- a (001) superlattice of perovskite SrTiO3 and CaHfO3, 1 and 1 cation planes in turn, stress-free, space group Pc, pseudocubic axes a ≤ b: PBEsol on r2SCAN+rVV10 geometries (remark: this method missed its lab check) ε_∞,aa 5.03, relative permittivity at optical frequencies for E ∥ b 5.03, clamped-ion dielectric constant in the c direction 5.09
- rutile TiO2 supercell (8 formula units) with 1 Lu and 1 Ta substituting for Ti atoms, lowest in energy of the arrangements tried, relaxed to σ_ij = 0, Cm space group, indexed on the ideal rutile cell with a ≤ b: DFT (PBEsol) (remark: the same calculation in PBEsol on the r2SCAN+rVV10 structure missed its lab check; its symmetry isn't settled) ε_∞,aa 6.28, relative permittivity at optical frequencies for E ∥ b 6.28, clamped-ion dielectric constant in the c direction 7.31
- SrSnO3 crystallized in a perovskite lattice, film orientation: (111), biaxial strain: -2%, SG: P21/c, axes: pseudocubic, a ≤ b ≤ c: DFT (PBEsol) (remark: the same calculation in PBEsol on the r2SCAN+rVV10 structure missed its lab check) ε_∞,aa 4.39, relative permittivity at optical frequencies for E ∥ b 4.41, clamped-ion dielectric constant in the c direction 4.41
- CaSnO3 crystallized in a perovskite lattice, space group Pnma, zero stress, pseudocubic axes with a ≤ b ≤ c: DFT (PBEsol) (remark: the same calculation in PBEsol on the r2SCAN+rVV10 structure missed its lab check) ε_∞,aa 4.37, relative permittivity at optical frequencies for E ∥ b 4.41, clamped-ion dielectric constant in the c direction 4.41
- Ruddlesden-Popper phase Sr3Ti2O7 with 2 Pb substituted for Sr in a cell of 2 formula units, lowest arrangement found, stress-free, space group P-1, the ideal Ruddlesden-Popper cell's axes a ≤ b: PBEsol on r2SCAN+rVV10 geometries (remark: this method missed its lab check) ε_∞,aa 6.42, relative permittivity at optical frequencies for E ∥ b 6.20, clamped-ion dielectric constant in the c direction 6.11
- anatase TiO2 with 1 O replaced by S in a supercell of 8 formula units, stress-free, space group P1, the ideal anatase cell's axes a ≤ b: PBEsol on r2SCAN+rVV10 geometries (remark: this method missed its lab check; functionals give different space groups) ε_∞,aa 6.90, relative permittivity at optical frequencies for E ∥ b 7.57, clamped-ion dielectric constant in the c direction 6.77
- perovskite SrTiO3, (111) film clamped to the lattice of CaRuO3, space group P-1, pseudocubic axes a ≤ b ≤ c: DFT-LDA (remark: the same calculation in PBEsol on the r2SCAN+rVV10 structure missed its lab check) ε_∞,aa 6.30, relative permittivity at optical frequencies for E ∥ b 6.31, clamped-ion dielectric constant in the c direction 6.31
- perovskite SrHfO3 with 1 Mg substituting for Hf and 1 O vacancy per 8 formula units, most stable configuration found, fully relaxed, P1 symmetry, pseudocubic a ≤ b ≤ c: DFT-LDA (remark: the same calculation in PBEsol on the r2SCAN+rVV10 structure missed its lab check) ε_∞,aa 4.34, relative permittivity at optical frequencies for E ∥ b 4.31, clamped-ion dielectric constant in the c direction 4.32
- anatase TiO2:Be (1 Be replacing Ti, 1 O vacancy, 16-formula-unit cell), lowest-energy config. found, stress σ = 0, s.g. P1, ideal anatase axes a ≤ b: DFT (PBEsol) (remark: the same calculation in PBEsol on the r2SCAN+rVV10 structure missed its lab check) ε_∞,aa 6.35, relative permittivity at optical frequencies for E ∥ b 6.21, clamped-ion dielectric constant in the c direction 5.81
- perovskite BaZrO3, (001) film at 0% biaxial strain, space group C2/m, pseudocubic axes a ≤ b: DFT (PBEsol) (remark: the same calculation in PBEsol on the r2SCAN+rVV10 structure missed its lab check; its symmetry isn't settled) ε_∞,aa 4.93, relative permittivity at optical frequencies for E ∥ b 4.93, clamped-ion dielectric constant in the c direction 4.97
- perovskite SrTiO3 with 1 Mg for Sr in 8 formula units, stress-free, space group Amm2, pseudocubic axes a ≤ b ≤ c: DFT (PBEsol) (remark: the same calculation in PBEsol on the r2SCAN+rVV10 structure missed its lab check) ε_∞,aa 6.03, relative permittivity at optical frequencies for E ∥ b 5.67, clamped-ion dielectric constant in the c direction 5.67
- (Y, Cl) co-doped rutile TiO2 with 2 Y replacing Ti and 2 Cl replacing O in 8 formula units, lowest arrangement found, stress-free, space group Imma, the ideal rutile cell's axes a ≤ b: PBEsol on r2SCAN+rVV10 geometries (remark: this method missed its lab check) ε_∞,aa 5.98, relative permittivity at optical frequencies for E ∥ b 5.98, clamped-ion dielectric constant in the c direction 6.42
- Hf-alloyed SrTiO3 perovskite with 1 Hf on the Ti sublattice per 8 formula units, stress-free, space group R3, pseudocubic axes a ≤ b ≤ c: PBEsol on r2SCAN+rVV10 geometries (remark: this method missed its lab check) ε_∞,aa 5.81, relative permittivity at optical frequencies for E ∥ b 5.81, clamped-ion dielectric constant in the c direction 5.81
- anatase TiO2 with 1 Ti replaced by Hf in a supercell of 8 formula units, (101)-oriented film under 0% biaxial strain, space group P-42m, axes of the ideal anatase cell: DFT (PBEsol) (remark: the same calculation in PBEsol on the r2SCAN+rVV10 structure missed its lab check) ε_∞,aa 6.49, relative permittivity at optical frequencies for E ∥ b 6.49, clamped-ion dielectric constant in the c direction 5.90
- LaYO3 crystallized in a perovskite lattice, space group Pnma, zero stress, pseudocubic axes with a ≤ b ≤ c: DFT (PBEsol) (remark: the same calculation in PBEsol on the r2SCAN+rVV10 structure missed its lab check) ε_∞,aa 4.74, relative permittivity at optical frequencies for E ∥ b 4.74, clamped-ion dielectric constant in the c direction 4.48
- rock-salt MgO with 2 Be for Mg in 16 formula units, one quasi-random cell, (001) film clamped to the lattice of VN, space group P1, pseudocubic axes a ≤ b: DFT (PBEsol) (remark: the same calculation in PBEsol on the r2SCAN+rVV10 structure missed its lab check) ε_∞,aa 3.15, relative permittivity at optical frequencies for E ∥ b 3.18, clamped-ion dielectric constant in the c direction 3.23